Relaxed structures from a DFT study of these cases:
- C on O's site with added H near the interface of amorphous SiO2 on amorphous InGaZnO4
- C on O's site near the interface of amorphous SiO2 on amorphous InGaZnO4

They can include metastable forms and reference structures, such as a clean host or a free molecule. Learned potentials proposed many of the starting structures, and made any amorphous part.

A periodic cell (CGa20HIn20O149Si35Zn20, charge +3), relaxed in r2SCAN:
246
Lattice="11 0 0 0 11 0 0 0 26.3236" pbc="T T T"
Si 9.143 10.138 0.033
O 6.899 4.693 0.125
O 6.631 2.017 0.305
O 1.494 7.557 0.287
O 9.627 0.582 0.449
Zn 8.707 2.164 0.41
O 4.596 3.948 0.471
Zn 0.481 5.814 0.475
Ga 6.155 0.273 0.554
O 2.449 2.324 0.582
O 1.941 10.361 0.601
In 5.294 5.931 0.948
O 9.461 6.052 1.044
O 9.775 9.101 1.164
O 6.367 7.768 1.266
Ga 0.727 9.018 1.423
Zn 3.019 3.838 1.846
O 1.124 4.516 1.763
H 8.714 4.265 1.859
In 8.41 7.561 1.89
In 1.943 0.983 2.066
O 9.039 3.362 2.056
O 6.216 10.879 2.333
Zn 5.252 9.184 2.627
O 4.322 5.437 2.737
Ga 10.847 3.678 2.765
C 0.6 7.65 2.905
O 0.92 10.315 3.035
O 0.413 1.988 3.109
O 6.015 2.854 3.066
O 1.455 6.822 3.104
O 3.717 10.549 3.126
O 3.164 2.327 3.349
Zn 7.863 2.461 3.459
O 8.151 8.482 3.699
Zn 7.607 10.296 3.684
In 5.069 1.128 3.828
Ga 5.636 4.52 3.756
O 7.166 5.541 3.925
O 8.691 0.811 3.968
Zn 3.678 6.918 3.988
O 5.256 8.07 4.194
Ga 2.339 10.032 4.227
O 10.286 4.513 4.31
In 10.709 0.533 4.48
In 10.128 7.935 4.653
Zn 6.98 7.293 4.929
O 2.719 8.523 5.077
O 6.329 10.882 5.091
Ga 2.665 2.216 5.169
Zn 0.863 5.067 5.163
O 2.609 5.896 5.182
O 1.881 0.49 5.368
O 7.456 2.939 5.415
O 4.947 4.494 5.469
In 8.493 4.794 5.534
O 10.637 9.714 5.629
Zn 5.194 9.392 5.745
O 4.393 1.855 5.804
O 8.739 6.862 5.893
O 0.338 6.777 6.123
In 8.065 1.05 6.246
O 10.139 1.569 6.162
O 1.941 3.563 6.184
Ga 2.049 7.452 6.426
Ga 3.426 4.849 6.494
Ga 5.885 3.32 6.582
O 6.297 8.034 6.87
O 4.079 10.134 7.13
Zn 10.605 2.865 7.381
O 6.898 4.639 7.429
O 9.645 4.692 7.385
In 1.913 10.574 7.351
Ga 4.533 0.859 7.523
O 6.248 1.657 7.508
O 3.278 6.444 7.54
Ga 10.054 6.596 7.501
Zn 10.105 9.794 7.497
O 8.209 10.453 7.548
O 1.667 8.591 7.885
O 4.111 3.85 7.98
Zn 4.978 7.264 7.967
Ga 7.587 8.772 7.992
O 2.805 1.311 8.123
O 9.294 8.101 8.291
O 8.789 2.224 8.407
Ga 8.085 3.946 8.636
Ga 2.537 3.021 8.664
O 0.261 10.889 8.655
O 0.386 6.268 8.848
O 0.732 3.343 8.903
Ga 6.751 1.384 9.302
In 2.19 7.167 9.45
O 5.034 0.596 9.529
Zn 9.732 1.016 9.608
O 4.246 7.848 9.625
Ga 10.824 4.775 9.696
O 6.903 8.965 9.714
Zn 5.033 4.264 9.791
O 6.718 3.177 9.887
O 8.963 4.904 9.982
In 4.932 9.653 10.212
Zn 0.947 9.919 10.272
O 3.331 3.111 10.39
O 6.105 5.89 10.528
O 7.828 0.604 10.553
O 3.272 5.748 10.635
In 8.428 9.504 11.045
O 2.916 10.26 10.979
O 10.275 10.61 11.038
In 3.361 1.254 11.246
Ga 7.837 5.797 11.205
O 1.296 8.189 11.152
O 9.705 2.409 11.448
O 0.487 5.007 11.407
Ga 4.682 6.729 11.364
Zn 2.34 4.332 11.568
O 8.841 7.292 11.687
In 7.623 2.475 11.828
O 1.37 1.725 12.091
O 5.589 1.931 12.093
O 4.811 8.521 12.136
Ga 10.672 1.034 12.3
In 0.174 6.927 12.422
O 7.566 4.505 12.544
Zn 10.359 3.909 12.576
In 2.696 9.021 12.869
O 7.563 9.504 12.925
O 4.569 5.773 13.124
O 3.566 1.03 13.37
O 2.189 6.931 13.416
O 2.449 4.254 13.519
O 9.865 0.007 13.636
Si 5.132 1.44 13.591
Zn 8.476 7.855 13.607
O 10.118 5.543 13.651
Ga 5.758 9.164 13.69
O 10.357 8.361 13.755
O 5.93 0.065 13.927
O 1.295 10.158 13.855
O 8.161 2.071 14.009
O 10.764 2.613 14.018
In 6.046 4.41 13.987
Si 3.12 5.697 13.958
Zn 7.886 0.12 14.09
In 1.942 2.219 14.119
Si 10.798 9.822 14.307
O 6.666 7.712 14.479
O 5.26 2.663 14.601
O 4.044 9.163 14.61
Si 9.418 2.527 14.965
Si 9.756 5.465 15.234
O 9.102 4.014 15.529
O 3.449 5.741 15.532
O 8.676 6.657 15.557
O 6.388 5.334 15.708
Si 7.034 6.771 15.777
O 10.34 9.927 15.869
O 2.015 2.104 16.085
O 0.1 5.683 16.079
O 9.727 1.518 16.182
Si 3.981 9.688 16.176
O 5.324 10.554 16.369
O 7.857 10.8 16.412
O 2.688 10.571 16.537
Si 9.474 0.005 16.711
O 4.364 3.749 17.004
Si 3.608 5.16 17.051
O 6.63 7.524 17.131
Si 2.405 1.044 17.213
O 4.132 8.455 17.193
Si 6.477 0.203 17.258
O 6.259 1.801 17.335
Si 0.593 5.576 17.613
O 2.106 5.012 17.652
Si 4.932 2.56 17.922
O 3.745 1.462 18.046
O 4.503 6.107 18.021
Si 5.228 7.545 17.964
O 0.561 7.075 18.232
O 1.193 0.937 18.272
O 9.804 10.839 18.262
O 10.564 4.626 18.429
O 6.492 10.581 18.743
Si 10.829 0.792 19.102
O 9.995 2.17 19.277
O 5.379 3.158 19.363
O 5.707 8.143 19.4
O 2.579 8.19 19.584
Si 10.317 3.681 19.717
Si 1.132 7.463 19.685
Si 5.854 9.689 19.928
O 3.137 4.097 20.328
O 4.325 10.048 20.343
O 0.169 0.134 20.525
O 1.319 6.097 20.526
O 0.139 8.482 20.459
O 0.661 3.568 20.593
Si 4.713 3.932 20.598
O 9.139 4.296 20.674
O 5.278 5.443 20.801
Si 3.297 8.909 20.854
Si 1.78 4.63 20.995
Si 0.566 9.797 21.323
O 6.727 9.93 21.256
O 3.992 7.718 21.735
O 2.142 9.673 21.687
O 4.955 3.096 21.966
Si 4.988 6.476 22.007
Si 8.817 4.082 22.239
O 7.55 3.119 22.43
O 6.436 7.062 22.391
O 1.938 4.698 22.596
O 10.801 9.848 22.729
Si 6.711 10.492 22.786
Si 6.117 2.576 22.95
O 8.855 8.102 22.857
O 6.074 0.972 22.963
O 10.149 3.524 22.971
O 8.47 5.484 23.079
Si 7.782 6.974 23.217
O 8.288 10.668 23.172
O 4.392 5.587 23.259
Si 9.403 9.534 23.409
Si 2.962 5.004 23.78
O 5.951 9.472 23.758
O 5.85 3.173 24.45
Si 10.534 3.559 24.541
O 3.018 3.611 24.633
O 2.364 6.246 24.649
O 7.471 7.041 24.842
O 2.807 0.834 24.857
O 0.681 2.487 24.898
O 2.822 9.053 24.858
O 9.692 9.462 25
O 10.804 5.087 25.086
Si 2.252 2.329 25.291
O 9.088 3.296 25.287
In 8.671 5.402 25.54
Si 2.711 7.556 25.516
In 6.014 8.548 25.528
Si 3.045 10.448 25.678
Si 5.931 3.404 26.04
O 4.251 7.329 26.086
O 7.474 10.06 26.305
O 4.616 10.393 26.267

A periodic cell (CGa20HIn20O149Si35Zn20, charge +2, net moment 1 μB), relaxed in r2SCAN:
246
Lattice="11 0 0 0 11 0 0 0 26.3236" pbc="T T T"
O 6.936 4.575 0.007
O 1.834 7.355 0.183
O 7.617 9.972 0.201
Si 9.274 10.131 0.183
O 9.798 0.605 0.321
O 6.828 1.891 0.374
O 4.718 3.65 0.462
Zn 8.889 2.198 0.579
Ga 6.295 0.189 0.713
In 5.184 5.71 0.658
Zn 0.418 5.865 0.656
O 2.284 10.538 0.695
O 2.209 2.686 0.774
O 9.5 6.293 1.058
O 6.33 7.413 1.152
Ga 1.681 8.827 1.272
O 9.752 9.361 1.607
In 1.908 1.144 2.155
O 8.942 3.313 2.16
Zn 2.78 4.038 2.168
C 10.992 9.172 2.166
O 0.893 4.876 2.343
In 8.011 6.995 2.279
O 5.981 10.807 2.469
O 4.213 5.409 2.568
O 2.787 8.49 2.745
Zn 4.674 9.382 2.835
Ga 10.569 3.616 2.898
H 10.878 8.296 2.861
O 0.494 10.274 3.019
O 5.907 2.847 3.116
O 0.317 1.976 3.217
O 3.383 10.954 3.274
Zn 7.766 2.489 3.429
O 3.017 2.583 3.478
Ga 5.483 4.53 3.69
Zn 3.618 6.959 3.735
O 7.002 5.655 3.798
O 7.945 8.472 3.767
Zn 7.346 10.277 3.864
In 4.953 1.223 3.999
Ga 2.101 9.883 4.1
O 8.446 0.839 4.206
O 5.046 8.16 4.341
Zn 0.616 5.708 4.352
O 10.205 4.378 4.597
In 10.504 0.621 4.658
In 9.799 8.021 4.782
O 2.378 6.117 4.909
Zn 6.711 7.401 5.102
Ga 2.47 2.192 5.217
O 6.044 10.859 5.237
O 1.629 0.523 5.303
O 4.748 4.618 5.391
O 7.175 3.103 5.53
In 8.267 4.867 5.493
O 2.512 8.988 5.609
O 10.499 9.737 5.623
O 4.188 1.89 5.892
O 8.471 6.867 5.941
Zn 4.961 9.32 6.016
O 0.135 6.87 6.094
O 1.772 3.592 6.224
Ga 3.137 4.97 6.297
In 7.831 1.218 6.384
O 10.011 1.774 6.353
Zn 10.787 3.547 6.532
Ga 1.832 7.518 6.515
Ga 5.55 3.481 6.71
O 6.148 7.947 7.022
In 1.926 10.45 7.23
O 9.375 4.718 7.342
O 8.148 10.421 7.349
O 2.985 6.399 7.423
Zn 10.013 9.745 7.533
O 6.05 1.805 7.607
O 6.553 4.881 7.604
Ga 9.952 6.551 7.577
O 4.127 10.127 7.567
Ga 4.419 0.945 7.688
O 3.92 3.893 7.854
Ga 7.483 8.82 7.961
O 2.632 1.28 8.065
O 1.474 8.568 8.108
O 9.188 8.085 8.277
Zn 10.232 1.548 8.445
Zn 5.624 6.585 8.425
O 0.241 10.918 8.431
O 8.394 2.19 8.469
Ga 2.312 3.021 8.46
O 0.454 3.201 8.71
Ga 7.873 4.008 8.651
O 0.338 6.071 8.775
Ga 6.705 1.486 9.445
In 2.23 6.953 9.4
O 4.284 7.632 9.504
O 6.81 9.154 9.643
O 4.919 0.716 9.67
Ga 10.709 4.618 9.705
In 4.704 9.602 9.819
O 6.525 3.315 9.924
Zn 4.75 4.093 9.87
O 8.879 4.909 9.935
Zn 0.839 9.664 10.025
O 3.043 3.011 10.223
O 6.244 6.136 10.413
O 3.444 5.532 10.57
O 2.764 10.131 10.74
O 7.568 0.724 10.865
O 10.25 10.425 10.857
In 8.307 9.702 10.996
In 3.066 1.129 11.05
O 1.319 8.002 11.058
Ga 7.877 5.854 11.243
O 0.49 4.96 11.336
Ga 4.73 6.728 11.332
O 9.712 2.542 11.432
Zn 2.314 4.257 11.552
O 8.917 7.307 11.68
Ga 10.54 0.942 11.907
In 7.686 2.628 11.887
O 1.229 1.673 12.014
O 4.729 8.531 12.021
O 5.637 2.504 12.346
In 0.092 6.915 12.355
O 7.548 4.636 12.586
Zn 10.521 3.849 12.653
In 2.662 8.934 12.75
O 7.56 9.506 12.918
O 3.545 1.099 13.101
O 4.535 5.738 13.061
O 9.872 0.067 13.446
O 2.157 6.876 13.371
O 2.43 4.183 13.477
Ga 5.724 9.199 13.547
Si 5.057 1.539 13.551
Zn 8.484 7.891 13.578
O 5.889 0.146 13.675
O 10.216 5.514 13.667
O 10.383 8.409 13.692
O 1.335 10.193 13.714
In 5.908 4.235 13.919
Si 3.091 5.644 13.902
Zn 7.862 0.195 13.955
In 1.877 2.071 14.069
O 8.18 2.121 14.069
Si 10.815 9.902 14.148
O 10.818 2.687 14.163
O 6.576 7.703 14.356
O 4.044 9.19 14.513
O 5.03 2.552 14.782
Si 9.44 2.574 15.027
Si 9.745 5.492 15.219
O 8.62 6.677 15.395
O 3.43 5.669 15.48
O 9.094 4.061 15.58
O 6.35 5.282 15.563
Si 6.963 6.731 15.613
O 10.413 10.047 15.723
O 2.022 2.028 16.054
Si 4.036 9.672 16.086
O 0.016 5.777 16.159
O 9.714 1.566 16.258
O 5.408 10.512 16.256
O 7.92 10.755 16.386
O 2.75 10.544 16.485
Si 9.527 0.011 16.665
O 4.386 3.743 17.049
Si 3.6 5.13 17.013
O 6.621 7.448 17.013
O 4.169 8.453 17.123
Si 6.53 0.156 17.198
Si 2.461 0.997 17.188
O 6.318 1.754 17.274
O 2.095 4.979 17.613
Si 0.579 5.535 17.646
Si 5.001 2.517 17.875
Si 5.25 7.516 17.88
O 3.814 1.419 18.002
O 4.47 6.111 17.974
O 9.912 10.737 18.198
O 1.299 0.844 18.311
O 10.609 4.502 18.441
O 0.566 6.984 18.38
O 6.525 10.543 18.697
Si 10.92 0.64 19.107
O 10.089 2.018 19.328
O 5.521 3.073 19.317
O 5.767 8.098 19.316
O 2.638 8.146 19.628
Si 10.412 3.54 19.723
Si 1.232 7.345 19.793
Si 5.952 9.621 19.893
O 3.282 3.923 20.293
O 4.439 9.991 20.37
O 0.218 10.926 20.526
O 0.784 3.442 20.558
Si 4.866 3.834 20.563
O 1.535 5.966 20.575
O 9.26 4.151 20.712
O 0.255 8.289 20.678
O 5.371 5.371 20.754
Si 3.405 8.857 20.874
Si 1.933 4.461 20.966
O 6.874 9.788 21.217
Si 0.665 9.672 21.435
O 4.148 7.667 21.721
O 2.263 9.61 21.747
O 5.167 3.015 21.93
Si 5.139 6.412 21.966
Si 8.961 3.981 22.286
O 6.606 6.969 22.333
O 7.744 2.961 22.519
O 2.114 4.454 22.569
Si 6.873 10.335 22.762
O 6.22 0.814 22.852
Si 6.277 2.415 22.928
O 10.952 9.767 22.883
O 10.321 3.53 23.04
O 9.038 7.985 22.964
O 8.583 5.383 23.07
O 4.525 5.522 23.214
Si 7.918 6.865 23.222
O 8.431 10.515 23.244
Si 9.554 9.406 23.569
Si 3.029 5.102 23.696
O 6.124 9.335 23.767
O 2.383 6.542 24.153
O 5.929 2.899 24.448
Si 10.67 3.565 24.616
O 7.57 6.916 24.828
O 0.855 2.505 24.883
O 3.019 3.966 24.875
O 2.893 9.227 24.917
O 3.111 1.131 25.133
O 10.957 5.072 25.244
Si 2.881 7.609 25.239
O 9.783 9.304 25.2
O 9.241 3.277 25.365
Si 2.365 2.583 25.468
In 6.243 8.453 25.574
In 8.749 5.353 25.677
O 4.395 7.226 25.719
Si 3.304 10.615 25.717
Si 6.071 3.202 26.023
O 4.854 10.364 26.206

A periodic cell (CGa20HIn20O149Si35Zn20, charge +1), relaxed in r2SCAN:
246
Lattice="11 0 0 0 11 0 0 0 26.3236" pbc="T T T"
O 4.736 10.263 0.033
O 7.475 9.785 0.115
O 6.829 1.759 0.324
Si 9.127 9.801 0.26
O 1.661 7.455 0.355
O 4.667 3.471 0.478
Zn 8.941 1.934 0.596
In 5.099 5.572 0.622
Zn 0.374 5.888 0.619
Ga 6.265 0.078 0.712
O 9.64 0.209 0.752
O 2.122 10.489 0.793
O 2.113 2.69 0.854
O 6.218 7.294 1.123
O 9.358 5.884 1.164
O 9.414 8.645 1.44
Ga 1.349 8.963 1.711
H 10.657 7.162 2.037
O 9.038 3.135 2.119
Zn 2.741 4.042 2.244
In 7.946 7.011 2.18
C 10.582 8.231 2.213
In 1.978 1.144 2.272
O 0.922 4.942 2.353
O 6.115 10.789 2.492
O 4.243 5.365 2.571
O 2.8 8.532 2.841
Zn 4.743 9.392 2.825
Ga 10.591 3.675 2.864
O 6.026 2.867 3.124
O 0.902 10.503 3.151
O 3.607 10.997 3.332
O 0.489 2.175 3.391
Zn 7.87 2.461 3.454
O 3.162 2.618 3.527
Ga 5.55 4.541 3.684
Zn 3.704 6.991 3.677
O 7.937 8.47 3.71
O 7.051 5.68 3.79
Zn 7.457 10.296 3.877
In 5.103 1.255 4.048
O 8.582 0.833 4.25
Ga 2.313 9.987 4.211
O 5.127 8.174 4.336
Zn 0.775 5.654 4.392
In 9.997 8.235 4.44
In 10.691 0.668 4.64
O 10.242 4.482 4.551
O 2.526 6.114 4.897
Zn 6.848 7.473 5.073
Ga 2.596 2.268 5.256
O 6.18 10.888 5.292
O 4.862 4.643 5.4
O 1.811 0.611 5.468
O 7.296 3.135 5.539
In 8.325 4.948 5.458
O 10.537 9.815 5.617
O 2.736 9.068 5.7
O 8.727 6.963 5.757
O 0.281 7.025 5.891
O 4.324 1.964 5.952
Zn 5.029 9.34 6.012
O 1.885 3.659 6.28
Ga 3.272 5.034 6.31
In 7.968 1.244 6.376
O 10.138 1.819 6.354
Zn 10.862 3.602 6.485
Ga 1.95 7.59 6.481
Ga 5.665 3.503 6.702
O 6.288 7.977 6.991
O 9.476 4.806 7.289
Ga 10.044 6.674 7.343
In 2.067 10.522 7.312
O 3.106 6.482 7.407
Zn 10.112 9.81 7.505
O 8.238 10.541 7.511
O 6.186 1.849 7.628
O 6.66 4.937 7.58
O 4.277 10.184 7.618
Ga 4.551 1.004 7.728
O 4.039 3.967 7.879
Ga 7.589 8.88 7.949
O 1.552 8.625 8.093
O 2.775 1.335 8.2
O 9.287 8.13 8.21
Zn 10.358 1.623 8.428
Zn 5.7 6.646 8.4
O 8.524 2.269 8.479
Ga 2.41 3.104 8.45
O 0.337 10.975 8.457
Ga 7.972 4.068 8.624
O 0.425 6.167 8.619
O 0.553 3.285 8.714
Ga 6.856 1.519 9.429
In 2.296 7.017 9.365
O 4.363 7.687 9.493
Ga 10.779 4.763 9.594
O 6.891 9.114 9.646
O 5.052 0.762 9.707
In 4.804 9.654 9.815
O 6.635 3.354 9.922
Zn 4.853 4.152 9.87
O 8.953 4.981 9.912
Zn 0.899 9.703 10.007
O 3.138 3.093 10.235
O 6.267 6.125 10.404
O 3.47 5.609 10.557
O 2.838 10.17 10.726
O 7.67 0.745 10.877
O 10.313 10.422 10.868
In 3.127 1.181 10.98
O 1.37 8.047 11.043
In 8.376 9.701 10.977
Ga 7.922 5.89 11.214
O 0.522 5.044 11.27
Ga 4.766 6.776 11.311
O 9.764 2.577 11.425
Zn 2.344 4.325 11.514
O 8.95 7.35 11.667
Ga 10.579 0.97 11.869
In 7.742 2.69 11.857
O 1.275 1.688 11.97
O 4.773 8.561 12.021
O 5.7 2.544 12.343
In 0.133 6.959 12.334
Zn 10.593 3.892 12.6
O 7.595 4.692 12.578
In 2.696 8.985 12.718
O 7.587 9.525 12.894
O 3.589 1.136 13.051
O 4.556 5.765 13.054
O 9.912 0.107 13.425
O 2.432 4.22 13.444
O 2.185 6.919 13.363
Si 5.091 1.571 13.53
Ga 5.753 9.233 13.544
O 10.268 5.542 13.65
Zn 8.51 7.918 13.571
O 5.917 0.175 13.671
O 10.41 8.442 13.674
O 1.365 10.223 13.723
Zn 7.896 0.24 13.838
In 5.934 4.261 13.886
Si 3.104 5.672 13.882
In 1.909 2.082 14.02
O 8.209 2.148 14.033
O 10.855 2.722 14.134
Si 10.837 9.935 14.133
O 6.603 7.747 14.368
O 4.063 9.232 14.498
O 5.047 2.581 14.764
Si 9.473 2.589 14.987
Si 9.767 5.502 15.191
O 8.638 6.687 15.372
O 9.108 4.072 15.543
O 6.361 5.303 15.539
O 3.416 5.675 15.469
Si 6.981 6.747 15.604
O 10.395 10.062 15.702
O 2.033 2.014 16.012
Si 4.039 9.685 16.077
O 9.722 1.578 16.222
O 0.014 5.768 16.167
O 5.399 10.537 16.275
O 7.91 10.774 16.433
O 2.744 10.534 16.499
Si 9.518 0.03 16.651
O 4.376 3.742 17.029
Si 3.583 5.125 16.996
O 6.63 7.435 17.018
O 4.173 8.439 17.083
Si 6.52 0.167 17.229
Si 2.452 1.001 17.169
O 6.307 1.767 17.324
O 2.084 4.959 17.609
Si 0.568 5.52 17.655
Si 4.976 2.531 17.886
Si 5.24 7.504 17.858
O 3.792 1.429 17.999
O 4.454 6.104 17.958
O 9.921 10.746 18.178
O 1.287 0.875 18.294
O 0.561 6.973 18.378
O 10.593 4.508 18.474
O 6.487 10.539 18.726
Si 10.914 0.651 19.095
O 10.07 2.02 19.32
O 5.448 3.111 19.334
O 5.723 8.08 19.302
Si 10.371 3.537 19.749
O 2.61 8.128 19.651
Si 1.199 7.338 19.802
Si 5.905 9.591 19.9
O 3.202 3.91 20.367
O 4.395 9.974 20.382
O 0.205 10.934 20.513
O 0.72 3.444 20.618
Si 4.79 3.831 20.602
O 1.476 5.966 20.605
O 9.199 4.109 20.74
O 0.205 8.295 20.651
O 5.279 5.367 20.822
Si 3.36 8.85 20.903
Si 1.861 4.469 21.039
O 6.821 9.688 21.23
Si 0.608 9.668 21.429
O 4.102 7.672 21.761
O 2.202 9.6 21.758
O 5.109 2.982 21.941
Si 5.051 6.396 22.046
Si 8.903 3.9 22.314
O 6.533 6.897 22.432
O 7.68 2.883 22.53
O 2.003 4.489 22.644
O 6.14 0.737 22.777
Si 6.777 10.25 22.771
Si 6.206 2.33 22.917
O 10.85 9.744 22.851
O 8.977 7.902 22.973
O 10.254 3.423 23.067
O 8.522 5.291 23.118
O 4.39 5.54 23.288
Si 7.87 6.782 23.29
O 8.328 10.427 23.268
Si 9.476 9.338 23.567
Si 2.9 5.119 23.803
O 5.987 9.29 23.78
O 2.222 6.516 24.322
O 5.835 2.756 24.439
Si 10.628 3.439 24.644
O 0.845 2.416 24.907
O 2.939 3.947 24.947
O 7.542 6.841 24.891
O 2.806 9.194 24.991
O 9.734 9.24 25.181
O 3.075 1.079 25.279
O 10.861 4.956 25.263
O 9.229 3.056 25.402
Si 2.7 7.607 25.422
Si 2.331 2.541 25.563
In 6.068 8.336 25.561
In 8.674 5.16 25.701
O 4.234 7.146 25.808
Si 3.182 10.54 25.861
Si 6.011 3.046 26.015
O 6.831 4.452 26.256

A periodic cell (CGa20HIn20O149Si35Zn20, charge +2, net moment 1 μB), relaxed in r2SCAN:
246
Lattice="11 0 0 0 11 0 0 0 26.3236" pbc="T T T"
Si 9.131 10.134 0.032
O 6.889 4.687 0.136
O 6.608 2.01 0.299
O 1.516 7.526 0.336
O 9.623 0.583 0.417
Zn 8.671 2.147 0.394
O 4.579 3.949 0.475
Zn 0.476 5.8 0.51
Ga 6.134 0.265 0.57
O 2.45 2.297 0.583
O 1.924 10.338 0.61
In 5.288 5.938 0.978
O 9.472 6.043 1.081
O 9.758 9.105 1.168
O 6.347 7.793 1.278
Ga 0.714 8.985 1.472
O 1.107 4.458 1.763
Zn 3.018 3.814 1.855
H 8.686 4.227 1.882
In 8.393 7.564 1.902
In 1.96 0.949 2.076
O 9.015 3.322 2.055
O 6.227 10.874 2.347
Zn 5.245 9.157 2.608
Ga 10.824 3.606 2.747
O 4.306 5.426 2.757
C 0.467 7.624 2.955
O 0.41 1.933 3.101
O 6.016 2.837 3.073
O 1.243 6.694 3.125
O 0.913 10.28 3.052
O 3.715 10.547 3.101
O 3.163 2.326 3.358
Zn 7.855 2.408 3.476
O 8.156 8.482 3.732
Zn 7.608 10.299 3.711
In 5.075 1.109 3.845
Ga 5.621 4.497 3.768
O 8.725 0.791 4.028
O 7.147 5.527 3.95
Zn 3.76 6.922 4.03
O 5.294 8.096 4.233
Ga 2.354 10.003 4.208
O 10.296 4.428 4.322
In 10.738 0.545 4.543
In 10.086 8.025 4.708
Zn 0.869 5.318 4.8
Zn 6.989 7.276 4.957
O 2.706 8.482 5.047
O 6.352 10.896 5.114
Ga 2.683 2.202 5.176
O 2.641 5.864 5.159
O 1.912 0.469 5.353
O 7.471 2.9 5.413
O 4.92 4.454 5.484
In 8.475 4.769 5.531
O 10.682 9.744 5.699
O 4.396 1.837 5.823
Zn 5.273 9.401 5.783
O 8.758 6.829 5.906
O 0.348 6.795 6.074
O 1.885 3.513 6.207
In 8.124 1.056 6.317
O 10.203 1.604 6.252
Ga 2.058 7.438 6.427
Ga 3.39 4.822 6.514
Ga 5.89 3.271 6.559
Zn 10.98 3.16 6.942
O 6.337 8.007 6.9
O 4.119 10.108 7.151
In 1.975 10.53 7.313
O 6.929 4.591 7.396
O 9.682 4.625 7.355
O 6.255 1.642 7.512
O 3.296 6.446 7.521
Ga 10.094 6.54 7.472
Ga 4.565 0.838 7.582
Zn 10.15 9.76 7.577
O 8.253 10.401 7.558
O 1.658 8.562 7.883
O 4.042 3.843 8.006
Zn 4.989 7.267 7.981
Ga 7.642 8.719 8.02
O 2.824 1.272 8.134
O 9.356 8.041 8.295
O 8.629 2.074 8.516
Ga 8.091 3.886 8.621
O 0.372 10.887 8.629
Ga 2.509 2.957 8.705
O 0.468 6.129 8.765
O 0.643 3.163 8.915
Ga 6.873 1.374 9.306
Zn 10.171 1.291 9.371
In 2.197 7.149 9.443
O 5.079 0.605 9.538
O 4.251 7.866 9.633
Ga 10.818 4.693 9.668
O 6.958 8.957 9.735
Zn 5.011 4.244 9.796
O 6.696 3.192 9.888
O 8.963 4.902 9.926
In 4.983 9.665 10.221
Zn 0.989 9.957 10.297
O 3.299 3.105 10.409
O 6.112 5.895 10.519
O 3.283 5.747 10.64
O 7.589 0.598 10.816
O 10.284 10.735 10.918
In 8.443 9.651 11.043
O 2.948 10.276 11.021
O 1.288 8.198 11.118
Ga 7.849 5.796 11.175
In 3.417 1.269 11.301
O 9.696 2.476 11.401
O 0.476 5.006 11.375
Ga 4.696 6.734 11.357
Zn 2.328 4.342 11.576
O 8.883 7.258 11.681
In 7.584 2.5 11.823
O 1.375 1.735 12.084
O 4.828 8.516 12.137
Ga 10.653 1.087 12.226
O 5.48 2.133 12.179
In 0.139 6.94 12.367
O 7.583 4.524 12.548
Zn 10.313 3.944 12.561
In 2.706 9.017 12.866
O 7.593 9.481 12.936
O 4.566 5.771 13.128
O 2.185 6.938 13.393
O 3.547 1.056 13.451
O 2.442 4.264 13.529
O 9.881 0.023 13.559
Si 5.108 1.488 13.648
Zn 8.478 7.828 13.573
O 10.144 5.555 13.657
O 10.359 8.374 13.721
Ga 5.775 9.176 13.67
O 5.934 0.093 13.819
O 1.307 10.155 13.854
Zn 7.893 0.139 14.004
O 8.158 2.082 14.001
O 10.748 2.643 14.003
In 6.031 4.386 13.971
Si 3.113 5.71 13.951
In 1.899 2.233 14.121
Si 10.796 9.838 14.259
O 6.658 7.717 14.473
O 4.061 9.182 14.605
O 5.308 2.647 14.72
Si 9.41 2.544 14.953
Si 9.757 5.475 15.229
O 9.095 4.028 15.527
O 3.427 5.767 15.532
O 8.675 6.664 15.543
O 6.384 5.337 15.686
Si 7.03 6.771 15.759
O 10.314 9.949 15.816
O 1.989 2.131 16.096
O 0.092 5.687 16.09
O 9.729 1.533 16.167
Si 3.996 9.734 16.157
O 5.32 10.643 16.313
O 7.85 10.823 16.416
O 2.692 10.598 16.527
Si 9.466 0.018 16.683
O 4.361 3.785 17.021
Si 3.597 5.19 17.048
O 6.642 7.517 17.125
Si 6.472 0.239 17.244
Si 2.405 1.067 17.208
O 4.179 8.528 17.203
O 6.276 1.837 17.364
Si 0.582 5.576 17.62
O 2.101 5.03 17.663
Si 4.935 2.588 17.924
O 3.75 1.487 18.033
O 4.482 6.154 18.01
Si 5.243 7.571 17.957
O 0.534 7.071 18.248
O 9.825 10.833 18.229
O 1.211 0.942 18.288
O 10.561 4.614 18.433
O 6.453 10.584 18.717
Si 10.832 0.782 19.089
O 9.991 2.156 19.268
O 5.371 3.174 19.373
O 5.721 8.148 19.403
O 2.56 8.179 19.589
Si 10.311 3.665 19.717
Si 1.114 7.453 19.698
Si 5.84 9.699 19.919
O 3.126 4.096 20.344
O 4.306 10.041 20.334
O 0.151 0.118 20.515
O 1.3 6.086 20.536
O 0.123 8.47 20.476
O 0.654 3.552 20.596
Si 4.703 3.938 20.61
O 9.132 4.276 20.673
O 5.264 5.45 20.806
Si 3.283 8.905 20.853
Si 1.764 4.62 21.008
O 6.712 9.96 21.243
Si 0.551 9.791 21.328
O 3.982 7.72 21.737
O 2.128 9.672 21.685
O 4.949 3.096 21.972
Si 4.972 6.475 22.02
Si 8.811 4.077 22.242
O 7.543 3.113 22.433
O 6.419 7.055 22.41
O 1.913 4.688 22.608
O 10.788 9.85 22.733
O 8.837 8.103 22.842
Si 6.702 10.495 22.785
O 6.064 0.975 22.975
Si 6.11 2.579 22.961
O 10.143 3.522 22.976
O 8.467 5.484 23.057
Si 7.777 6.966 23.221
O 8.281 10.67 23.162
O 4.363 5.579 23.256
Si 9.387 9.529 23.409
O 5.949 9.463 23.746
Si 2.94 4.993 23.793
O 5.84 3.186 24.453
O 3.003 3.593 24.633
Si 10.519 3.561 24.551
O 2.341 6.235 24.658
O 7.48 7.035 24.844
O 2.77 0.813 24.851
O 0.664 2.486 24.908
O 2.797 9.033 24.869
O 9.67 9.444 24.997
O 10.794 5.085 25.1
Si 2.235 2.312 25.298
O 9.07 3.299 25.287
Si 2.706 7.537 25.535
In 6.006 8.548 25.529
In 8.668 5.407 25.581
Si 3.02 10.432 25.686
Si 5.914 3.406 26.048
O 4.256 7.307 26.061
O 7.461 10.072 26.29
O 4.598 10.395 26.256
